DFT results

InGaZnO<sub>4</sub> in a low-density amorphous state at 4.75 g/cm³, O atom (bonded to 1 In, 1 Ga and 1 Zn; 3.60 Å from the defect) at an O vacancy holding two H (charge 0; as two H on metals; the missing O was bonded to 2 In and 1 Ga; nearest metals Ga at 1.7 Å, In at 2.0 Å, In at 2.4 Å, Ga at 3.3 Å and Zn at 3.8 Å) by DFT-r2SCAN (remark: such values missed their lab check; a learned potential made the glass) → nuclear quadrupole coupling constant C_Q of ¹⁷O 3.83 MHz, asymmetry parameter η of the electric field gradient tensor 0.17